First-principles data

| Compound | Space group | Case | Theory | Heat of formation [eV/atom] | measured |
|---|---|---|---|---|---|
| tetragonal TlCu4S3 | P4/mmm | - | r2SCAN meta-GGA | -0.30 | - |
| trigonal Tl2Sb2S | P31m | - | r2SCAN+rVV10 | -0.22 | - |
| monoclinic Zr2RuSi2 | C2/m | - | r2SCAN meta-GGA | -0.97 | - |
| hexagonal NaNbTe2 | P6_3/mmc | - | r2SCAN meta-GGA | -0.76 | - |
| monoclinic PbSn(OH)4 | C2 | - | r2SCAN+rVV10 | -1.13 | - |
| 3R-niobium disulphide | R3m | - | r2SCAN+rVV10 | -1.22 | NbS2 (phase not stated): formation enthalpy = -356 kJ/mol (298.15 K) |
| tetragonal K2TlAlS4 | I-4 | - | r2SCAN meta-GGA | -1.12 | - |
| tetragonal CaRhN | P4_2/mmc | - | r2SCAN meta-GGA | -0.72 | - |
| orthorhombic GeBrF | Aem2 | - | r2SCAN+D4 | -1.36 | - |
| monoclinic indium selenobromide | C2/m | - | r2SCAN+rVV10 | -0.82 | - |
| hexagonal molybdenum mononitride | P6_3/mmc | - | r2SCAN meta-GGA | -0.50 | MoN (phase not stated): formation enthalpy = -0.369 eV/atom |
| monoclinic BaBi2 | P2_1/m | - | r2SCAN+rVV10 | -0.82 | - |
| orthorhombic LiBe2BS4 | Pmn2_1 | - | DFT (PBEsol) | -0.95 | - |
| tetragonal tantalum monohydride | P4/mbm | non-spin-polarized | r2SCAN meta-GGA | -0.14 | - |
| monoclinic Zn2Pt3O8 | C2/m | - | r2SCAN meta-GGA | -0.82 | - |
| monoclinic Nb2TeO7 | P2_1/c | - | r2SCAN+D4 | -2.35 | - |